[PBE+D3(BJ)] MoTaSe4 (space group P-6m2), +3% (0001) biaxial strain, out-of-plane dimension fixed: D(E) averaged from about 0.2 eV below to about 0.2 eV above E_F = 0.437 states/eV per atom, total energy per atom referenced to zero strain = 23.91 meV/atom, average of the two in-plane principal stresses (tension taken as positive) = 5.986 GPa
[revPBE] Fe2O3 (space group R-3c), ε_biax = -1% in the (0001) plane: D(E) averaged from about 0.2 eV below to about 0.2 eV above E_F = 0.792 states/eV per atom, spin polarization around the Fermi energy = -98.78 %, largest local magnetic moment (spin contribution) = 0.868 Bohr magnetons [experimental value: unstrained Fe2O3 (α, corundum, R-3c): ordered moment = 5 μB (for Fe, approximate, neutron diffraction)]